DFT results

O4TiV (space group No. 113), -3% strain applied along the [001] axis
functional: GGA-PBEsol
net magnetization: 0.17 μB per atom

NiO8SnV2 (space group No. 12)
functional: GGA-PBE
net magnetization: 0.17 μB per atom

CrS4V (space group No. 187), +2.25% [11-20]/[0001] shear strain
functional: vdW-DF-C09
net magnetization: 0.07 μB per atom

PtTe4V (space group No. 10), +6.75% [100]/[010] shear strain
functional: PBE+D3(BJ)
net magnetization: 0.27 μB per atom

Au2CrF6 (space group P42/mnm)
functional: r²SCAN
net magnetization: 0.34 μB per atom

VSe2, sheet, on the lattice of VS2
functional: GGA-PBE
net magnetization: 0.30 μB per atom

B4FeNa6O10 (space group No. 2)
functional: PBE+U
net magnetization: 0.19 μB per atom

Ti3VO8 (space group C2/m), +1.5% uniaxial strain along [010]
functional: GGA-PBEsol
net magnetization: 0.08 μB per atom

O5RuW (space group No. 107), at p = 1.5 GPa
functional: GGA-PBE
net magnetization: 0.14 μB per atom

gamma-nickel orthosilicate
functional: LDA
net magnetization: 0.57 μB per atom

F2FeO2Sb (space group No. 15), at p = 2 GPa
functional: LDA
net magnetization: 0.00 μB per atom

HfSe4V, 2D form
functional: GGA-PBE
net magnetization: 0.19 μB per atom